Relaxed structures from a DFT study of the Ga vacancy at the Ga core of the 90° Shockley partial in GaSb (F-43m)

They can include metastable forms and reference structures, such as a clean host or a free molecule. Learned potentials proposed many of the starting structures, and made any amorphous part.

The defect in the dipole's cell (Ga287Sb288, charge +3), relaxed in r2SCAN:
575
Lattice="21.2393 -21.3152 0.0118 23.7565 21.3152 -0.032 0 0 17.3492" pbc="T T T"
Sb 16.979 -14.641 0.006
Ga 19.489 -13.754 0.007
Sb 11.883 -11.107 0.017
Sb 19.445 -11.091 0.001
Sb 26.923 -11.088 -0.002
Ga 21.953 -10.21 0.002
Sb 29.424 -7.558 0.001
Sb 21.981 -7.548 -0.002
Ga 24.487 -6.659 -0.002
Ga 31.917 -6.7 0.019
Ga 9.348 -6.58 0.008
Sb 24.599 -3.997 -0.008
Sb 31.966 -4.05 0.017
Sb 9.28 -3.878 0.01
Ga 4.169 -3.096 0.01
Ga 27.11 -3.101 -0.01
Sb 3.895 -0.43 0.02
Ga 8.736 0.528 0.032
Sb 22.844 3.104 -0.008
Sb 38.361 3.057 -0.001
Sb 8.288 3.164 0.015
Sb 15.533 3.227 0.039
Ga 25.375 4.012 -0.009
Ga 40.858 4.014 -0.017
Ga 18 4.069 0.024
Sb 33.097 6.596 0.019
Sb 18.076 6.698 0.021
Sb 25.502 6.672 -0.004
Ga 35.63 7.51 -0.009
Ga 13.134 7.589 0.008
Ga 20.561 7.576 0.004
Ga 28.029 7.552 -0.001
Sb 13.126 10.21 0.003
Sb 20.584 10.22 0.005
Sb 28.077 10.223 -0.005
Ga 15.618 11.058 0.035
Ga 23.072 11.117 -0.007
Ga 30.599 11.112 0.007
Sb 23.037 13.773 -0.013
Sb 30.589 13.798 -0.01
Ga 18.066 14.579 -0.014
Ga 25.532 14.663 -0.017
Sb 25.429 17.323 -0.026
Ga 20.418 18.184 -0.022
Ga 33.073 3.901 0.065
Sb 15.591 13.692 0.072
Ga 34.469 -3.259 0.188
Ga 14.884 0.675 0.37
Sb 34.992 -0.68 0.696
Ga 12.615 0.649 1.468
Sb 37.637 -0.658 1.91
Sb 13.25 -3.853 2.018
Ga 13.177 -6.557 2.099
Ga 15.864 -3.064 2.146
Sb 31.085 -0.5 2.117
Sb 23.714 -0.449 2.116
Ga 26.267 0.457 2.077
Ga 42.564 0.474 2.119
Sb 26.629 3.104 2.148
Sb 11.875 3.17 2.101
Ga 7.02 4.08 2.138
Ga 14.288 4.159 2.148
Ga 9.408 7.61 2.123
Sb 21.672 17.297 2.145
Ga 24.143 18.202 2.139
Sb 23.849 20.865 2.124
Sb 18.406 -18.193 2.17
Ga 20.897 -17.294 2.171
Sb 20.76 -14.641 2.172
Sb 28.185 -14.604 2.166
Ga 15.66 -13.8 2.175
Ga 23.251 -13.756 2.17
Sb 15.651 -11.108 2.166
Sb 23.2 -11.1 2.17
Sb 30.625 -11.08 2.158
Ga 33.122 -10.266 2.175
Ga 10.626 -10.172 2.185
Ga 18.177 -10.217 2.171
Ga 25.689 -10.207 2.169
Sb 25.709 -7.553 2.169
Sb 33.114 -7.645 2.173
Sb 10.644 -7.466 2.172
Sb 18.211 -7.543 2.167
Ga 20.737 -6.665 2.168
Ga 28.2 -6.67 2.166
Sb 5.481 -3.958 2.183
Sb 20.855 -4 2.162
Sb 28.29 -4.014 2.163
Ga 38.011 -3.272 2.166
Ga 30.788 -3.158 2.187
Ga 23.384 -3.1 2.159
Ga 7.992 -3.011 2.207
Sb 16.424 -0.448 2.198
Ga 5.145 0.47 2.209
Ga 18.905 0.458 2.179
Sb 4.6 3.1 2.165
Sb 19.167 3.108 2.178
Ga 36.941 3.851 2.161
Ga 21.661 4.01 2.171
Ga 29.203 3.964 2.156
Sb 29.295 6.64 2.159
Sb 36.888 6.56 2.151
Sb 21.774 6.664 2.169
Sb 14.359 6.769 2.186
Ga 31.841 7.498 2.199
Ga 16.854 7.577 2.184
Ga 24.272 7.568 2.166
Sb 16.863 10.206 2.197
Sb 24.315 10.228 2.163
Sb 31.872 10.198 2.173
Ga 19.343 11.098 2.173
Ga 26.822 11.12 2.161
Sb 19.304 13.743 2.169
Sb 26.804 13.786 2.154
Ga 21.78 14.644 2.157
Ga 29.314 14.688 2.159
Ga 35.592 -6.807 2.279
Sb 7.755 -0.34 2.342
Sb 34.288 3.003 2.288
Sb 35.563 -4.178 2.377
Ga 33.537 0.44 2.607
Sb 12.718 -0.403 3.941
Ga 12.077 -3.005 4.238
Sb 41.261 -0.459 4.224
Ga 29.849 0.442 4.24
Ga 38.677 0.453 4.188
Sb 22.139 -18.204 4.345
Ga 24.609 -17.301 4.347
Sb 24.483 -14.654 4.345
Sb 16.976 -14.647 4.341
Ga 19.488 -13.76 4.34
Ga 26.952 -13.753 4.346
Sb 11.884 -11.116 4.346
Sb 19.446 -11.096 4.341
Sb 26.902 -11.112 4.343
Ga 14.395 -10.173 4.327
Ga 21.955 -10.214 4.341
Ga 29.381 -10.241 4.332
Sb 21.98 -7.553 4.34
Sb 29.377 -7.612 4.336
Sb 14.416 -7.475 4.304
Ga 31.878 -6.843 4.341
Ga 24.485 -6.661 4.339
Ga 16.966 -6.643 4.342
Ga 9.393 -6.517 4.347
Sb 31.876 -4.228 4.333
Sb 17.071 -3.974 4.342
Sb 24.592 -4.002 4.333
Sb 9.421 -3.802 4.34
Ga 4.14 -3.112 4.338
Ga 19.637 -3.107 4.343
Ga 27.1 -3.112 4.333
Sb 27.351 -0.455 4.305
Sb 3.831 -0.448 4.329
Ga 1.302 0.465 4.314
Ga 15.192 0.468 4.319
Ga 22.575 0.457 4.337
Sb 15.466 3.123 4.277
Sb 22.875 3.107 4.335
Sb 38.333 3.095 4.313
Sb 8.208 3.244 4.327
Ga 17.95 4.008 4.331
Ga 25.4 4.009 4.325
Ga 40.858 4.007 4.301
Ga 10.658 4.165 4.251
Sb 18.049 6.656 4.345
Sb 25.519 6.672 4.328
Sb 10.652 6.78 4.278
Ga 20.54 7.546 4.334
Ga 35.63 7.495 4.329
Ga 13.128 7.63 4.337
Ga 28.043 7.559 4.325
Sb 13.123 10.247 4.349
Sb 20.573 10.195 4.334
Sb 28.092 10.233 4.324
Ga 23.061 11.101 4.331
Ga 30.615 11.135 4.332
Sb 23.027 13.757 4.325
Sb 30.627 13.826 4.32
Ga 18.065 14.604 4.346
Ga 25.519 14.648 4.319
Sb 25.408 17.305 4.308
Ga 20.424 18.204 4.306
Sb 39.229 -4.065 4.358
Sb 20.045 -0.463 4.361
Sb 30.426 3.057 4.356
Sb 33.09 6.587 4.401
Ga 15.627 11.049 4.37
Sb 15.611 13.673 4.409
Ga 34.288 -3.286 4.542
Ga 33.054 3.89 4.462
Ga 8.812 0.679 4.63
Sb 33.791 -0.694 5.066
Ga 11.099 0.747 5.638
Sb 31.135 -0.673 6.26
Sb 37.68 -0.503 6.421
Ga 42.513 0.461 6.404
Sb 11.812 3.202 6.395
Ga 14.282 4.059 6.406
Sb 23.825 20.868 6.437
Sb 18.375 -18.202 6.509
Ga 20.873 -17.305 6.515
Sb 20.746 -14.65 6.516
Sb 28.19 -14.603 6.528
Ga 23.24 -13.766 6.518
Ga 15.706 -13.742 6.511
Sb 15.671 -11.066 6.502
Sb 23.19 -11.11 6.516
Sb 30.63 -11.08 6.502
Ga 10.624 -10.191 6.515
Ga 18.194 -10.199 6.512
Ga 25.679 -10.222 6.516
Ga 33.119 -10.239 6.53
Sb 25.693 -7.573 6.513
Sb 33.113 -7.616 6.535
Sb 10.639 -7.494 6.508
Sb 18.221 -7.533 6.513
Ga 20.746 -6.66 6.513
Ga 28.188 -6.719 6.515
Ga 13.17 -6.582 6.495
Sb 28.246 -4.073 6.509
Sb 5.443 -4.009 6.496
Sb 20.865 -3.999 6.516
Sb 13.217 -3.887 6.491
Ga 30.736 -3.274 6.484
Ga 37.971 -3.167 6.505
Ga 7.942 -3.076 6.486
Ga 15.822 -3.115 6.537
Ga 23.393 -3.101 6.511
Sb 16.257 -0.462 6.53
Sb 23.706 -0.451 6.537
Ga 4.924 0.464 6.548
Ga 18.82 0.457 6.522
Ga 26.228 0.474 6.506
Sb 4.605 3.117 6.508
Sb 19.135 3.103 6.503
Sb 26.605 3.115 6.509
Ga 21.65 4.001 6.501
Ga 29.161 3.997 6.497
Ga 37.048 3.983 6.52
Ga 7.038 4.081 6.514
Sb 14.335 6.694 6.484
Sb 21.763 6.656 6.503
Sb 29.277 6.661 6.504
Sb 36.955 6.651 6.496
Ga 16.827 7.548 6.506
Ga 31.816 7.531 6.538
Ga 9.417 7.608 6.46
Ga 24.268 7.551 6.497
Sb 16.85 10.184 6.534
Sb 24.306 10.209 6.497
Sb 31.86 10.213 6.509
Ga 19.336 11.067 6.502
Ga 26.813 11.094 6.493
Sb 19.309 13.71 6.498
Sb 26.784 13.757 6.486
Ga 21.774 14.646 6.49
Ga 29.291 14.644 6.481
Sb 21.667 17.303 6.48
Ga 24.139 18.205 6.474
Ga 35.601 -6.794 6.583
Sb 35.572 -4.166 6.647
Sb 7.424 -0.443 6.57
Sb 34.524 3.059 6.63
Ga 35.248 0.488 6.936
Sb 11.31 -0.391 8.164
Ga 30.125 0.446 8.544
Ga 38.919 0.433 8.543
Ga 11.743 -3.032 8.584
Sb 27.534 -0.461 8.599
Sb 41.409 -0.466 8.614
Sb 8.276 3.108 8.647
Sb 30.468 3.086 8.636
Ga 10.655 4.148 8.564
Sb 10.646 6.758 8.631
Sb 25.41 17.305 8.643
Sb 22.141 -18.205 8.685
Ga 24.617 -17.305 8.691
Sb 24.497 -14.652 8.688
Sb 16.977 -14.639 8.684
Ga 19.486 -13.752 8.687
Ga 26.966 -13.731 8.696
Sb 11.881 -11.112 8.69
Sb 19.444 -11.09 8.686
Sb 26.926 -11.087 8.688
Ga 14.397 -10.19 8.679
Ga 21.952 -10.209 8.684
Ga 29.418 -10.224 8.687
Sb 29.431 -7.575 8.686
Sb 14.422 -7.501 8.668
Sb 21.981 -7.548 8.685
Ga 16.965 -6.654 8.69
Ga 24.488 -6.659 8.683
Ga 31.919 -6.701 8.698
Ga 9.316 -6.648 8.674
Sb 31.967 -4.051 8.693
Sb 39.218 -4.098 8.651
Sb 9.238 -3.977 8.663
Sb 17.075 -3.984 8.704
Sb 24.602 -3.998 8.681
Ga 4.147 -3.12 8.671
Ga 19.629 -3.111 8.689
Ga 27.114 -3.103 8.674
Sb 3.785 -0.462 8.727
Sb 19.916 -0.458 8.732
Ga 1.242 0.453 8.683
Ga 8.724 0.453 8.679
Ga 22.463 0.457 8.694
Ga 15.479 0.706 8.72
Sb 22.831 3.099 8.683
Sb 38.358 3.058 8.675
Sb 15.452 3.298 8.652
Ga 33.075 3.9 8.74
Ga 25.367 4.007 8.677
Ga 40.854 4.016 8.661
Ga 17.991 4.06 8.668
Sb 33.097 6.593 8.694
Sb 18.054 6.694 8.678
Sb 25.493 6.663 8.675
Ga 28.02 7.539 8.675
Ga 35.63 7.508 8.664
Ga 13.134 7.576 8.653
Ga 20.549 7.562 8.671
Sb 13.132 10.199 8.666
Sb 20.572 10.208 8.676
Sb 28.063 10.204 8.669
Ga 15.617 11.059 8.703
Ga 23.061 11.103 8.665
Ga 30.583 11.084 8.68
Sb 15.591 13.692 8.743
Sb 23.025 13.759 8.66
Sb 30.562 13.757 8.658
Ga 18.065 14.579 8.658
Ga 25.517 14.647 8.654
Ga 20.416 18.184 8.651
Ga 34.47 -3.259 8.863
Sb 34.997 -0.68 9.367
Ga 11.899 0.689 10.459
Sb 37.64 -0.66 10.585
Sb 18.401 -18.195 10.849
Sb 28.21 -14.65 10.849
Ga 23.248 -13.756 10.85
Sb 15.648 -11.11 10.849
Sb 23.202 -11.102 10.848
Ga 33.13 -10.287 10.846
Sb 33.117 -7.661 10.846
Sb 25.714 -7.556 10.848
Sb 10.618 -7.501 10.846
Ga 28.207 -6.677 10.844
Ga 13.134 -6.548 10.807
Sb 5.44 -4.001 10.846
Sb 28.299 -4.021 10.841
Sb 13.137 -3.838 10.767
Ga 38.012 -3.275 10.84
Ga 15.746 -3.083 10.829
Ga 23.379 -3.101 10.846
Sb 23.698 -0.451 10.833
Sb 31.1 -0.503 10.794
Ga 26.259 0.456 10.77
Ga 42.537 0.471 10.806
Sb 4.634 3.098 10.845
Sb 26.624 3.1 10.829
Sb 11.826 3.29 10.768
Ga 36.94 3.851 10.838
Ga 7.086 4.02 10.824
Ga 21.607 3.991 10.847
Ga 29.201 3.959 10.834
Sb 21.74 6.647 10.845
Sb 29.289 6.632 10.835
Sb 36.886 6.561 10.828
Sb 14.342 6.754 10.845
Ga 9.44 7.545 10.842
Ga 24.248 7.55 10.841
Sb 24.295 10.21 10.838
Sb 31.862 10.181 10.847
Ga 19.334 11.087 10.847
Ga 26.803 11.098 10.834
Sb 19.297 13.733 10.843
Sb 26.78 13.761 10.826
Ga 21.773 14.635 10.832
Ga 29.288 14.65 10.827
Sb 21.664 17.288 10.819
Ga 24.135 18.192 10.814
Sb 23.809 20.852 10.82
Ga 20.89 -17.294 10.852
Sb 20.758 -14.643 10.85
Ga 15.657 -13.801 10.853
Sb 30.642 -11.129 10.854
Ga 10.618 -10.196 10.861
Ga 18.172 -10.215 10.857
Ga 25.691 -10.207 10.853
Sb 18.207 -7.54 10.865
Ga 20.734 -6.664 10.854
Sb 20.849 -4 10.863
Ga 30.795 -3.16 10.864
Ga 7.95 -3.1 10.855
Sb 7.667 -0.433 10.923
Ga 5.071 0.455 10.871
Ga 18.649 0.461 10.889
Sb 19.078 3.096 10.859
Ga 14.299 4.139 10.868
Ga 31.837 7.487 10.875
Ga 16.841 7.562 10.855
Sb 16.854 10.194 10.866
Ga 35.593 -6.814 10.953
Sb 15.991 -0.418 11.014
Sb 34.29 3.004 10.964
Sb 35.564 -4.184 11.051
Ga 33.549 0.439 11.282
Sb 41.248 -0.466 12.911
Sb 11.827 -0.231 12.913
Ga 29.863 0.442 12.913
Ga 38.668 0.449 12.869
Sb 22.15 -18.206 13.016
Ga 24.624 -17.305 13.017
Sb 16.974 -14.653 13.015
Sb 24.491 -14.658 13.016
Ga 19.485 -13.764 13.015
Ga 26.967 -13.772 13.016
Sb 11.879 -11.119 13.027
Sb 19.447 -11.103 13.016
Sb 26.911 -11.127 13.014
Ga 29.391 -10.256 13.008
Ga 14.387 -10.169 13.007
Ga 21.954 -10.219 13.015
Sb 21.985 -7.559 13.013
Sb 29.384 -7.623 13.011
Sb 14.4 -7.469 12.987
Ga 31.883 -6.851 13.013
Ga 24.488 -6.663 13.012
Ga 9.35 -6.589 13.019
Ga 16.942 -6.61 13.021
Sb 31.882 -4.235 13.007
Sb 39.226 -4.073 13.034
Sb 24.6 -4.007 13.006
Sb 9.314 -3.896 13.019
Sb 17.007 -3.93 13.031
Ga 4.136 -3.129 13.014
Ga 19.581 -3.093 13.014
Ga 27.105 -3.112 13.003
Ga 11.861 -2.948 12.952
Sb 3.814 -0.467 13.002
Sb 27.371 -0.458 12.975
Ga 1.29 0.46 12.991
Ga 22.45 0.454 13.005
Sb 8.313 3.148 13.011
Sb 22.833 3.097 13.006
Sb 30.431 3.057 13.03
Sb 38.329 3.092 12.99
Sb 15.362 3.155 13.048
Ga 17.895 3.994 13.035
Ga 25.373 3.997 12.994
Ga 40.852 4.002 12.977
Sb 18.016 6.646 13.029
Sb 10.687 6.686 13.018
Sb 25.5 6.659 13.001
Ga 20.516 7.533 13.015
Ga 28.027 7.543 12.998
Ga 35.629 7.494 13.008
Ga 13.141 7.595 13.035
Sb 13.124 10.22 13.023
Sb 20.559 10.185 13.011
Sb 28.074 10.214 12.998
Ga 15.626 11.032 13.048
Ga 23.05 11.091 13.009
Ga 30.596 11.105 13.006
Sb 23.02 13.748 13.002
Sb 30.59 13.789 12.994
Ga 18.062 14.595 13.021
Ga 25.513 14.638 12.995
Sb 25.402 17.295 12.984
Ga 20.421 18.197 12.983
Sb 19.856 -0.438 13.064
Ga 8.932 0.545 13.073
Ga 33.056 3.89 13.138
Ga 10.764 4.03 13.112
Sb 33.09 6.586 13.078
Sb 15.608 13.659 13.084
Ga 34.292 -3.29 13.217
Ga 14.643 0.577 13.176
Sb 33.8 -0.698 13.741
Sb 31.144 -0.675 14.933
Sb 13.156 -3.844 15.139
Sb 37.676 -0.508 15.101
Ga 5.033 0.466 15.142
Ga 42.517 0.457 15.083
Sb 23.835 20.867 15.121
Sb 18.377 -18.205 15.18
Ga 20.875 -17.309 15.181
Sb 20.747 -14.654 15.186
Sb 28.208 -14.64 15.184
Ga 23.241 -13.771 15.185
Ga 15.706 -13.748 15.183
Sb 15.672 -11.074 15.169
Sb 23.192 -11.115 15.185
Sb 30.634 -11.095 15.178
Ga 33.123 -10.252 15.204
Ga 10.619 -10.19 15.197
Ga 18.192 -10.198 15.178
Ga 25.68 -10.225 15.179
Sb 25.696 -7.576 15.18
Sb 33.113 -7.625 15.209
Sb 10.627 -7.49 15.189
Sb 18.221 -7.532 15.169
Ga 20.745 -6.658 15.174
Ga 28.188 -6.714 15.178
Ga 13.145 -6.551 15.162
Sb 28.249 -4.07 15.178
Sb 5.442 -3.996 15.183
Sb 20.855 -3.997 15.164
Ga 30.74 -3.275 15.154
Ga 37.971 -3.172 15.182
Ga 7.944 -3.069 15.181
Ga 23.384 -3.103 15.169
Ga 15.741 -3.008 15.207
Sb 23.693 -0.452 15.159
Sb 7.587 -0.408 15.185
Ga 18.543 0.465 15.22
Ga 26.219 0.473 15.151
Sb 4.628 3.109 15.167
Sb 19.094 3.09 15.194
Sb 26.601 3.114 15.171
Ga 7.082 4.028 15.188
Ga 21.618 3.989 15.173
Ga 29.158 3.996 15.166
Ga 37.047 3.981 15.197
Sb 21.749 6.649 15.18
Sb 36.954 6.65 15.173
Sb 14.323 6.686 15.2
Sb 29.274 6.661 15.176
Ga 16.822 7.532 15.21
Ga 24.258 7.546 15.172
Ga 31.814 7.53 15.214
Ga 9.432 7.585 15.157
Sb 16.845 10.173 15.217
Sb 24.304 10.208 15.174
Sb 31.856 10.213 15.185
Ga 19.333 11.062 15.182
Ga 26.813 11.096 15.17
Sb 19.306 13.707 15.175
Sb 26.788 13.762 15.164
Ga 21.774 14.643 15.168
Ga 29.297 14.652 15.163
Sb 21.67 17.302 15.156
Ga 24.145 18.204 15.152
Ga 35.602 -6.802 15.258
Sb 35.572 -4.172 15.324
Sb 11.866 2.906 15.254
Sb 34.523 3.057 15.306
Ga 14.234 4.046 15.256
Sb 15.882 -0.334 15.381
Ga 35.247 0.486 15.616
Sb 11.221 -0.206 16.779
Ga 30.121 0.447 17.21
Ga 38.921 0.431 17.219
Sb 22.145 -18.209 17.347
Ga 24.618 -17.309 17.347
Ga 26.965 -13.733 17.341
Ga 14.401 -10.193 17.339
Ga 29.407 -10.201 17.342
Sb 14.434 -7.506 17.307
Ga 16.972 -6.641 17.337
Sb 39.219 -4.097 17.327
Sb 17.075 -3.974 17.317
Ga 19.628 -3.104 17.334
Ga 11.801 -2.876 17.251
Sb 19.943 -0.453 17.299
Sb 27.528 -0.459 17.252
Sb 41.411 -0.466 17.291
Ga 1.315 0.456 17.335
Ga 22.476 0.46 17.306
Sb 30.466 3.087 17.307
Ga 10.738 4.111 17.283
Sb 10.654 6.739 17.322
Sb 24.497 -14.655 17.351
